{"formula": "amorphous InGaZnO4", "case": "O atom (bonded to 1 Ga and 2 Zn; 2.72 Å from the defect) at interstitial H (charge -1; as H on metal; nearest metals Zn at 1.8 Å, Ga at 1.8 Å, In at 2.1 Å, In at 2.7 Å and Zn at 3.1 Å)", "xc": "HSE06 on r2SCAN geometries", "remark": "such values missed their lab check; a learned potential made the glass; usually not the lowest form at this charge; the sign means little, as η is near 1", "¹⁷O C_Q [MHz]": 4.48}